Calculated properties

- pristine (-111) facet of m-ZrO2, surface Zr atom (bonded to 6 O, and to F of the adsorbate; 1.1 Å below the adsorbate-free surface's top heavy atom; one of 3 alike) beside intact adsorbed WF6, surface coverage 0.75 nm⁻²: r2SCAN ΔSCF on r2SCAN+rVV10 geometries (remark: its lab check passed, but had no case like this; at best metastable, as a reacted form is lower; less sure for a transition metal in a compound) Zr 3d5/2 relative binding energy (substrate line set to zero) 0.22 eV, initial-state term of ΔE_B(Zr 3d5/2) relative to the substrate line 0.09 eV, final-state contribution to the Zr 3d5/2 core-level shift relative to the substrate peak 0.13 eV